Computed values

Sr2RuO2S2 (space group Imm2, orthorhombic), uniaxially strained by +0.5% along [001]
functional: DFT-PBE
largest O–ligand distance in the first coordination shell: 2.010 angstrom
mean lateral strain ε_lat: -0.111 %

ordered InP0.5As0.25Sb0.25 (space group P-4m2, tetragonal), -0.75% isotropic strain within the (001) plane
functional: GFN1-xTB (tight binding)
E(ε) − E(0): 0.598 meV per atom
mean in-plane stress (negative in compression): -0.439 GPa

ordered Ta0.5Nb0.5Ru (space group P4/mmm, tetragonal), -2.4% isotropic strain within the (001) plane
functional: PET-OMat-S (machine-learned potential)
volume per atom: 15.8 A^3/atom

CuZnSe2 (space group R3m, rhombohedral), -1% isotropic strain within the (0001) plane
functional: DFT-r2SCAN
N(E) within ~0.2 eV of EF: 0.469 states/eV per atom
⟨vF⟩: 4.500 10⁵ m/s
E(ε) − E(0): 1.633 meV per atom
mean in-plane stress (negative in compression): -1.216 GPa

InGaSSe (space group P3m1), +3% biaxial strain in the (0001) plane
functional: MACE-MPA-0+D3(BJ) (machine-learned potential)
volume per atom: 27.4 A^3/atom

PbBi (space group Pm-3m)
functional: rSCAN
volume per atom: 31.5 A^3/atom

FeHg2Ga (space group P42/mnm)
functional: DFT-PBE
total magnetic moment per atom: 0.00 Bohr magnetons per atom

EuSrVO4 (space group I4mm, tetragonal), uniaxially strained by +1% along [100]
functional: DFT-PBEsol
c-axis lattice parameter: 12.36 angstrom
volumetric mass density: 6.615 g/cc
mean nearest-neighbor separation: 2.067 angstrom
shortest V–neighbor distance in the first coordination shell: 1.887 angstrom
largest V–ligand distance in the first coordination shell: 2.031 angstrom
mean lateral strain ε_lat: -0.249 %

SnGeO4 (space group Pnc2), -3% biaxial strain in the (001) plane
functional: DFT-r2SCAN
electron band mass: 0.24 m_0

CaMnF4 (space group I4/mcm, tetragonal)
functional: r2SCAN+rVV10
max. atomic spin moment ms: 4.215 Bohr magnetons

ordered Ba0.5Sr0.5TiO3 (space group P4/mmm, tetragonal), uniaxially strained by -0.5% along [001]
functional: DFT-PBE
lattice parameter a: 3.993 angstrom
c-axis lattice parameter: 7.932 angstrom
volumetric mass density: 5.470 g/cc
mean nearest-neighbor separation: 2.143 angstrom
shortest Ba–neighbor distance in the first coordination shell: 2.824 angstrom
largest Ba–ligand distance in the first coordination shell: 2.863 angstrom

GeSi3C3Sn (space group P3m1, trigonal), external pressure of 6 GPa
functional: optB86b-vdW
N(E) within ~0.2 eV of EF: 0.229 states/eV per atom